Calculated properties

| compound | symmetry | system | method | remark | result |
|---|---|---|---|---|---|
| gas-phase dissociative ionization e⁻ + Re(OMe) → Re⁺ + OCH3 + 2 e⁻ | - | - | CCSD(T)//ωB97X-D3(BJ) | not checked against measurements | 0 K thermochemical threshold energy 10.43 eV |
| the Si adatom on Si/Zr-terminated CrB-type ZrSi(111) | - | ideal cut, lowest-energy termination | RPBE + transition-state theory with r²SCAN vibrations | the same calculation in r2SCAN missed its lab check on pure metals' adatoms; the path runs obliquely to this direction | log10 D of the defect itself, not weighted by its concentration, in cm²/s at 300 °C along [1-10] -9.7; common logarithm of the surface mass-transport product δD (cm³/s) for diffusion along [1-10] in stoichiometric material at 100 °C -26.2; common logarithm of the surface mass-transport product δD (cm³/s) for diffusion along [1-10] in stoichiometric material at 300 °C -20.8; common logarithm of the surface mass-transport product δD (cm³/s) for diffusion along [1-10] in stoichiometric material at 400 °C -19.3 |
| substitutional I atom in the top layer of Rh(110) | - | iodine relaxes away from the ideal site | rev-vdW-DF2 | metastable, as the impurity lies lower away from the site | height of I relative to the top atomic plane of the clean surface 0.99 Å; distance of I from the ideal lattice position 1.50 Å; closest iodine–rhodium contact distance 2.72 Å; Bader charge on I -0.03 e; largest atomic displacement in the host lattice 0.05 Å |
| single Au atom on freestanding 1H-MoSe$_{2}$ monolayer with two adjacent Se column vacancies (four Se atoms missing) | - | at its final position after adsorption | r²SCAN+rVV10 | this method missed its lab check | distance from the sheet's mid-plane 1.24 Å |
| ordered PbZr$_{0.5}$Ti$_{0.5}$O$_{3}$ | R3m | P replacing O, occupying Wyckoff position 9b, surrounded by 1 zirconium, 1 titanium and 1 lead atoms at 2.19 Å on average | DFT-HSE06 | - | r$_{min}$(P–O), charge state q = +5 1.56 Å; Δr(P) from the lattice site, q = +5 1.97 Å; r$_{min}$(P–O), charge state q = +3 1.61 Å; Δr(P) from the lattice site, q = +3 1.07 Å; r$_{min}$(P–Ti), charge state q = -1 2.33 Å; Δr(P) from the lattice site, q = -1 0.26 Å |
| alpha-As2Te3 | C2/m | Ga on As's site, on the 4i site with 6 Te neighbours at a mean 2.88 Å | DD-RSH-CAM | - | r$_{min}$(Ga–Te), charge state q = 0 2.63 Å; Δr(Ga) from the lattice site, q = 0 0.82 Å |
| MoN(CO)$_{2}$/Mo(110) | - | - | rev-vdW-DF2 | this method missed its lab check | formation energy with Mo(s), CH$_{4}$(g), H$_{2}$O(g), NH$_{3}$(g) and H$_{2}$(g) as reference species 0.81 eV |
| CH$_{3}$N(C)CHCH$_{2}$N(CH$_{2}$)CH$_{2}$* → CH$_{3}$N(C)CHCH$_{2}$* + CH$_{2}$NCH$_{2}$* on Al/Co-terminated CoAl(110) | - | - | harmonic transition-state theory on r²SCAN+rVV10//rev-vdW-DF2 | the same calculation in rev-vdW-DF2 missed its lab check on barriers; the slab's lower magnetic state isn't used | log10 of the forward rate constant in s⁻¹ at 200 °C 2.3; log10 of the forward rate constant in s⁻¹ at 300 °C 4.3; log10 of the forward rate constant in s⁻¹ at 400 °C 5.7; log10(k$_{rev}$/s⁻¹) at 300 °C, per site at unit coverages -2.1 |
| wurtzite GaN | - | (0001) film at +1% biaxial strain, uniform polarization reversal through the layered hexagonal structure | DFT-r2SCAN | the same calculation in r2SCAN+rVV10 missed its lab check; real films switch at far lower fields | ideal coercive field from the steepest point of the switching energy profile, forward 43.3 MV/cm; intrinsic coercive field from the maximum slope of the switching path, backward 43.2 MV/cm |
| amorphous InGaZnO4 (cooled at 3 K/ps) | - | 96 O atoms, defect-free, quenched sample 3 | HSE06 on r²SCAN geometries | such values missed their lab check; a learned potential made the glass | overall mean magnitude of the ¹⁷O NMR quadrupolar coupling C_Q 3.82 MHz; magnitude of the ¹⁷O quadrupole coupling constant C_Q averaged over the 44 atoms with 3 metal nearest neighbors 4.84 MHz; magnitude of the ¹⁷O quadrupole coupling constant C_Q averaged over the 52 atoms with 4 metal nearest neighbors 2.96 MHz |
| unsupported 5-cation-layer ZrO$_{2}$ (100) slab cleaved from the tetragonal P42/nmc phase | - | indices based on a 3.6 × 3.6 × 5.2 Å unit cell, bare surfaces | one-shot HSE06 on r²SCAN+rVV10 orbitals and geometries | not checked against measurements | surface energy per unit area (mean of both faces) 1.53 J/m2; energy difference E − E$_{m}$ (m: bulk monoclinic P21/c phase) 809.9 meV per cation; parent bulk phase energy with the monoclinic (P21/c) bulk set to zero 96.6 meV per cation |
| CH$_{3}$C(N)NC(CH)O/Cu(111) | - | - | rev-vdW-DF2 | - | Bader net charge Q$_{ads}$ -1.42 e; adsorption-induced work function change at a coverage of one adsorbate per 0.9 nm² 0.32 eV; harmonic ν$_{max}$ of the adsorbate 3058 cm⁻¹ |
| hexagonal BN | - | Si in an interstitial position | DFT-HSE06 | - | r$_{min}$(Si–N), charge state q = +2 1.97 Å; r$_{min}$(Si–B), charge state q = +1 2.16 Å; r$_{min}$(Si–N), charge state q = 0 1.96 Å; r$_{min}$(Si–N), charge state q = -1 1.95 Å; r$_{min}$(Si–B), charge state q = -2 1.96 Å; r$_{min}$(Si–B), charge state q = -3 1.98 Å |
| clean Ru(0001) | - | one impact of a neutral 5 eV F atom, impact along the surface normal, target point offset 0.1 Å from the highest Ru, initial lateral distances 0.10 Å to top Ru and 1.48 Å to subsurface Ru (2.0 Å deep), substrate temperature 0 K, depths referenced to the highest host atom, positive inward | r²SCAN molecular dynamics | one trajectory, not a mean | instantaneous depth of the bombarding particle 1.1 fs into the trajectory -2.96 Å; instantaneous depth of the bombarding particle 8.3 fs into the trajectory -2.33 Å; instantaneous depth of the bombarding particle 15 fs into the trajectory -1.70 Å; instantaneous depth of the bombarding particle 20.7 fs into the trajectory -1.37 Å; instantaneous depth of the bombarding particle 27.4 fs into the trajectory -1.70 Å; instantaneous depth of the bombarding particle 36.7 fs into the trajectory -2.32 Å |
| amorphous Si$_{3}$N$_{4}$ slab terminated by NH$_{2}$ (4.3 nm⁻²) and NH (4.3 nm⁻²) | - | F atom (bonded to Si of the surface) of reacted SiF4 (split into F3Si (on N) and F (on Si)), coverage = 0.86/nm2 | PBEsol ΔSCF on r²SCAN+rVV10 geometries | not checked against measurements; one small patch, and a learned potential made the glass; the surface is metastable, as it has a lower form; other products may be lower | F 1s core-electron binding energy shift (ΔCEBE) relative to F bound to Si in an isolated SiF$_{4}$ molecule -4.74 eV |
| HfCp(NMe2)3 adsorbed on amorphous SiO2 with 4.1 OH per nm² | - | adsorbed without dissociation, 0.69/nm² | rev-vdW-DF2//r²SCAN+rVV10 | the same calculation in r2SCAN+rVV10 missed its lab check; one small patch, and a learned potential made the glass; the surface is metastable, as it has a lower form; at best metastable, as a reacted form is lower in r2SCAN+rVV10 | adsorption energy E$_{ads}$ (negative = exothermic) -1.16 eV |
| Si | - | C in an interstitial position complexed with a substitutional As impurity, charge -1, Cs symmetry, local vibrational mode: the highest of 2 | DFT-r2SCAN | - | harmonic vibrational frequency 968 cm⁻¹; vibrational wavenumber in the harmonic approximation using a cell with 64 sites and a single k point 981 cm⁻¹; harmonic wavenumber ν̃ with the defect's carbon-12 atom replaced by carbon-13 936 cm⁻¹ |
| polar orthorhombic (Pca21) Hf0.5Zr0.5O2 with Ti on 6.25% of the cation sites | - | (001) film at -2% biaxial strain, one quasi-random Hf15Zr15Ti2O64 cell, uniform polarization reversal with the polar and spacer layers swapping roles | DFT-PBEsol | not checked against measurements | ΔE$_{sw}$ (switching barrier) 63.7 meV per formula unit; E$_{reversed}$ − E$_{initial}$ (dopants fixed in place) 0.1 meV per formula unit; half the switched polarization along c 61.8 μC cm⁻² |
| gallium zinc oxide (amorphous, 1 Ga per 5 Zn) | - | Zn atom (bonded to 4 O; 2.39 Å from the defect) at interstitial H (charge -1; as a hydroxyl; nearest metals Zn at 2.4 Å, Zn at 2.4 Å, Zn at 2.6 Å, Zn at 2.6 Å and Zn at 2.7 Å) | DFT-r2SCAN | not checked against measurements; a learned potential made the glass; metals trap two of the electrons, and in HSE06 such forms are almost never as stable as charge +1; includes a lasting rearrangement of the glass; without the cell's charged background, about 0.2 eV higher per unit of positive charge; with the core hole its sign may differ | Zn 1s binding energy shift in the initial-state approximation, relative to the Zn mean in the pristine film 0.17 eV; initial-state Zn 1s core-level shift (CLS) from the same atom's binding energy in the pristine structure 0.16 eV |
| Pca2_1 ZrO$_{2}$:(Al,Ga) with 3.12% Al and 3.12% Ga on the cation sublattice and 1.56% charge-compensating V_O on the O sublattice | - | no applied stress, one SQS realization with cell contents Zr$_{30}$AlGaO$_{63}$ | DFT (LDA) | not checked against measurements | unit-cell dimension a 5.194 Å; b lattice parameter 5.003 Å; c 5.024 Å |
| gas-phase oxidative addition of HI to Ru(CO)$_{3}$ to form RuHI(CO)$_{3}$ | - | - | ωB97X-D3(BJ) | - | internuclear distance R(I-H) of the ruptured bond in the reaction product 3.34 Å; MBO of the broken I–H bond in the product 0.00; newly formed Ru–I bond distance in the product 2.62 Å; MBO(Ru–I) for the new bond in the product 0.85; newly formed Ru–H bond distance in the product 1.54 Å; MBO(Ru–H) for the new bond in the product 0.91 |
| CH2NH adsorbed on Si-terminated HfSi(210) (axes b < c < a) | - | - | optB88-vdW//rev-vdW-DF2 | the same calculation in rev-vdW-DF2 missed its lab check | E$_{ads}$ (negative if bound) -1.86 eV; formation energy referenced to gas-phase CH$_{4}$, NH$_{3}$ and H$_{2}$ 0.48 eV |
| isolated neutral Ne–Rb diatomic system | - | state: lowest found, energy reference: free atoms | scalar-relativistic ωB97M-V | not checked against measurements | potential energy of interaction with the atoms 1.1 Å apart 46.57 eV; potential energy of interaction with the atoms 1.2 Å apart 32.93 eV; potential energy of interaction with the atoms 1.3 Å apart 23.46 eV; potential energy of interaction with the atoms 1.4 Å apart 16.63 eV; potential energy of interaction with the atoms 1.5 Å apart 11.66 eV; potential energy of interaction with the atoms 1.6 Å apart 8.092 eV |
| Al$_{3}$Ti | I4/mmm | freestanding [110]-oriented nanowire, 0.61 nm in diameter,, D022 structure, 10 atoms per repeat, as Al7Ti3 | PBEsol on rescaled r²SCAN geometries | this method missed its lab check on elements' work functions | work function Φ 3.94 eV |
| extra Zn atom in porous OSG (SiCOH) with CH3:Si = 2:3 | - | total charge +1, E$_{F}$ halfway between the band edges, sample mean over cells with the metal at each cell's lowest-energy site | PBEsol on r²SCAN geometries | not checked against measurements; the glass is a bond-switching model | solution energy referenced to bulk Zn 2.63 eV; E$_{sol}$ vs. isolated Zn atom 1.05 eV |
| F-terminated amorphous Al$_{2}$O$_{3}$ (7.2 F nm⁻²) | - | O atom (bonded to C, and to Al of the surface) of intact adsorbed acetylacetone (enol), coverage = 0.90/nm2 | PBEsol ΔSCF on r²SCAN+rVV10 geometries | not checked against measurements; one small patch, and a learned potential made the glass; the surface is metastable, as it has a lower form | O 1s binding energy shift relative to O bonded to C in gas-phase acetylacetone 1.24 eV |
| silicon dangling bond with three silicon neighbors after hydrogen addition, close to the interface of HfO$_{2}$ with Si(001) | - | 0.6 Å deep in Si, interface 1, top HfO$_{2}$/Si(001) interface | HISS | one site in one model; a lower structure may be missing; the same calculation in HSE06 missed its lab check | binding energy of H relative to a free H atom (positive if bound), charge state 0 before and after binding 3.36 eV; binding energy E$_{b}$ with respect to a free H atom (E$_{F}$ at Si mid-gap, E$_{b}$ > 0 if bound) 3.36 eV; hydrogen binding energy referenced to the free atom for a Fermi level at the silicon conduction band edge (positive when bound) 3.14 eV |
| indium zinc oxide (amorphous, 1 In per 2 Zn) | - | In atom (neighbours O at 2.05, 2.07, 2.08 and 2.30 Å; nearest metal Zn at 2.86 Å; 2.09 Å from the defect) at an O vacancy (charge +1; the missing O was bonded to 2 In and 1 Zn; nearest metals Zn at 1.7 Å, In at 2.1 Å, In at 2.1 Å, Zn at 2.9 Å and Zn at 3.2 Å) | HSE06 on r²SCAN geometries | not checked against measurements; a learned potential made the glass; this method's Ga and In couplings were 30 to 70% too small in two measured radicals; the isotropic part lacks core polarization; this form is never the stable one in HSE06 | isotropic hyperfine interaction with the indium-115 nucleus 751 MHz; smallest-magnitude principal value of the ¹¹⁵In hyperfine tensor 700 MHz; middle eigenvalue of the In-115 hyperfine matrix (ordered by magnitude) 701 MHz; largest-magnitude principal value of the ¹¹⁵In hyperfine tensor 852 MHz |
| 4H-SiC | - | Fe replacing Si, lattice site of multiplicity 2 and Wyckoff letter b, bonded to 4 C, bond lengths averaging 1.89 Å | DD-RSH-CAM | - | r$_{min}$(Fe–C), charge state q = +1 1.95 Å; Δr(Fe) from the lattice site, q = +1 0.03 Å; r$_{min}$(Fe–C), charge state q = 0 1.99 Å; Δr(Fe) from the lattice site, q = 0 0.01 Å; r$_{min}$(Fe–C), charge state q = -1 2.01 Å; Δr(Fe) from the lattice site, q = -1 0.00 Å |
| the gas-phase dissociative electron attachment e⁻ + Si(NMe2)2(OiPr) → Si(NMe2)2 + OiPr⁻ | - | - | PBE0-D3(BJ)//ωB97X-D3(BJ) | not checked against measurements | 0 K thermochemical threshold energy 1.33 eV |
| BaPdGe3 | I4mm | r2SCAN structure | DFT-r2SCAN | - | ⟨v$_{F}$⟩ 8.30 ×10⁵ m/s |
| hydroxylated (-111) surface of monoclinic HfO$_{2}$ with 2.3 terminal and 2.3 bridging OH groups per nm² | - | Cl atom (in Cl3MoO; bonded to Mo, and to Hf of the surface; Cl-Mo 2.56 Å, Cl-surface Hf 2.62 Å) of the adsorbed product of the step O-H* + MoOCl4 → O-MoOCl3* + HCl, coverage = 0.76/nm2 | r²SCAN+rVV10 | the product may have lower forms | z coordinate relative to the highest non-hydrogen atom of the slab without adsorbate 1.1 Å |